Calculated properties

Mn3Si2F6 (R-3m) | r2SCAN+U | total magnetic moment per atom: 0.00 Bohr magnetons per atom
Si2O3Br2 (Ccc2) | r2SCAN+rVV10 | total magnetic moment per atom: 0.00 Bohr magnetons per atom
monoclinic KCrF3 | r2SCAN+U | total magnetic moment per atom: 0.00 Bohr magnetons per atom
Co7O12 (R-3) | r2SCAN+rVV10 | total magnetic moment per atom: 0.37 Bohr magnetons per atom
Mn2Fe6C (Fm-3m) | r2SCAN | total magnetic moment per atom: 0.26 Bohr magnetons per atom
Na3MnCl6 (P21/c) | r2SCAN+U (remark: the magnetic order is undecided) | total magnetic moment per atom: 0.40 Bohr magnetons per atom
Mn2CoNiAs2 (P-4m2) | r2SCAN | total magnetic moment per atom: 1.17 Bohr magnetons per atom
SrBiO2Br (P21/m) | vdW-DF3-opt2 | total magnetic moment per atom: 0.00 Bohr magnetons per atom
Li2CoH7 (Imm2) | r2SCAN | total magnetic moment per atom: 0.00 Bohr magnetons per atom
ordered K0.5Na1.5P3 (Fmm2) | r2SCAN+rVV10 | total magnetic moment per atom: 0.00 Bohr magnetons per atom
SrVNiAs2 (P4/nmm) | r2SCAN | total magnetic moment per atom: 0.00 Bohr magnetons per atom
vacancy-ordered double perovskite Rb2PbCl6 (Fm-3m) | PBE | total magnetic moment per atom: 0.00 Bohr magnetons per atom
KLi2BAs2 (I4/mmm) | r2SCAN | total magnetic moment per atom: 0.00 Bohr magnetons per atom
LaGeTaO6 (P312) | PBE | total magnetic moment per atom: 0.00 Bohr magnetons per atom
TiTa2Os5 (P4/mmm) | PBE | total magnetic moment per atom: 0.00 Bohr magnetons per atom
Cs2VF6 (Cmcm) | r2SCAN | total magnetic moment per atom: 0.11 Bohr magnetons per atom
Fe2CrF7 (C2/m) | r2SCAN+U (remark: the magnetic order is undecided) | total magnetic moment per atom: 0.50 Bohr magnetons per atom
Rb2PbO3 (Cmc21) | PBE | total magnetic moment per atom: 0.00 Bohr magnetons per atom
Li2Ir3B2 (Pbam) | PBE | total magnetic moment per atom: 0.00 Bohr magnetons per atom
Ce5Fe2B6 (R-3m) | r2SCAN | total magnetic moment per atom: 0.07 Bohr magnetons per atom
AlVO4 (Cmcm) | r2SCAN | total magnetic moment per atom: 0.00 Bohr magnetons per atom
LiMnRuCl6 (C2) | r2SCAN+U+rVV10 (remark: the magnetic order is undecided) | total magnetic moment per atom: 0.00 Bohr magnetons per atom
Rb2UF6 (Cmcm) | r2SCAN (remark: the magnetic order is undecided) | total magnetic moment per atom: 0.22 Bohr magnetons per atom
BeSO4 (P3121) | r2SCAN | total magnetic moment per atom: 0.00 Bohr magnetons per atom